Q: What does optB88-vdW give for VZn in P2₁/m?
A: The density of states within about 0.2 eV of the Fermi level is 0.900 states/eV per atom.

Q: What does PET-MAD-S 1.6 (machine-learned potential) give for Zr₄CN₃ in R3̄m (under an applied pressure of 9 GPa)?
A: The lowest optical phonon at the zone centre (negative if imaginary) is 125.0 cm⁻¹.

Task: estimate the r²SCAN+D3(BJ) result for Sc₂SSe₂ in R3̄m (remark: without LO-TO splitting).
Answer: highest zone-center phonon frequency 317 cm⁻¹

Task: estimate the PET-MAD-S 1.6 (machine-learned potential) result for Ag₈SF₆ in R3̄ (biaxially strained by +0.5% in the (101̄0) plane).
Answer: lowest optical phonon at the zone centre (negative if imaginary) 14.24 cm⁻¹

Task: estimate the DFT-HSE06 result for ZrVGe in P4/nmm.
Answer: volume 16.7 Å³ per atom

Q: What does rSCAN give for TiPtAl₂ in P4/mmm?
A: The density of states within about 0.2 eV of the Fermi level is 0.473 states/eV per atom and the mean Fermi velocity is 5.067 10⁵ m/s.

Task: estimate the DFT-PBEsol result for In₄PAsSb₂ in R3m.
Answer: formation energy -0.10 eV per atom

Q: What does DFT-PBEsol give for Ba₂CdB₂O₆ in C2/m (uniaxial [010] strain of +1%)?
A: The lowest optical phonon at the zone centre (negative if imaginary) is 85.35 cm⁻¹, the mean electronic relative permittivity is 3.671 and the long-wavelength refractive index (mean over directions) is 1.916.

Task: estimate the DFT-r2SCAN result for MnPtNi₄ in Cmmm.
Answer: lattice constant a 3.639 Å, lattice constant b 10.74 Å, lattice constant c 3.656 Å, density 11.27 g/cm³, mean distance to the nearest neighbour 2.491 Å and shortest distance from Pt to its first shell of neighbours 2.579 Å

Q: What does HISS give for TiMoNbIr in F4̄3m?
A: The theoretical band gap is 0.00 eV.

Q: What does DFT-r2SCAN give for LaY3Pd4O10 in Pm (remark: doubtful)?
A: The hole mass (harmonic mean over directions) is 3.363 m_e.

Q: What does rVV10 give for MoSTe in Cm (uniaxial [010] strain of -3%) (remark: without LO-TO splitting)?
A: The highest zone-center phonon frequency is 391 cm⁻¹.

Q: What does r²SCAN+D3(BJ) give for Bi3SbSeTe5 in Cm?
A: The mean distance from Sb to its 6 nearest neighbours is 3.055 Å and the mean distance from Bi to its 6 nearest neighbours is 3.110 Å.

Task: estimate the DFT-PBEsol result for Y₂Co₃RuP₄ in C222.
Answer: formation energy -1.11 eV per atom

Task: estimate the DFT-r2SCAN result for BaCa2Br6 in P-31m (+2.4% uniaxial strain along [0001], other dimensions held).
Answer: theoretical band gap 5.42 eV

Task: estimate the DFT-PBEsol result for Cd₂Hg₃Te₅ in R3m (biaxially strained by -1% in the (0001) plane).
Answer: lowest optical phonon at the zone centre (negative if imaginary) 16.48 cm⁻¹

Task: estimate the DD-RSH-CAM result for Ca₂SnF₈ in C2/m (under +2.25% shear between [010] and [001]).
Answer: theoretical band gap 11.41 eV

Task: estimate the r²SCAN+D3(BJ) result for Cu2ZnCdV2O8 in C2/m.
Answer: volume 11.5 Å³ per atom

Task: estimate the HSE12 result for PdNi₂Al in P4/mmm (under an applied pressure of 7.5 GPa) (remark: doubtful: the cell isn't fully relaxed).
Answer: net magnetic moment 0.23 μB per atom

Task: estimate the DFT-HSE06 result for BaRhZn₂ in R3̄m (remark: doubtful).
Answer: mean Fermi velocity 5.674 10⁵ m/s

Q: What does DFT-PBEsol give for Hf₃Rh in Fm3̄m (lattice parameters set to Nb₃Rh values) (remark: without LO-TO splitting)?
A: The highest zone-center phonon frequency is 179 cm⁻¹.

Q: What does DFT-PBEsol give for Al₇InO₁₂ in Pm (remark: without LO-TO splitting)?
A: The highest zone-center phonon frequency is 890 cm⁻¹.

Q: What does DFT-r2SCAN give for LaZrTaO6 in P-31c (remark: without LO-TO splitting)?
A: The highest zone-center phonon frequency is 739 cm⁻¹.

Q: What does DFT-r2SCAN give for EuPd₂Pt₂Ag in Imm2 (remark: without LO-TO splitting)?
A: The highest zone-center phonon frequency is 261 cm⁻¹.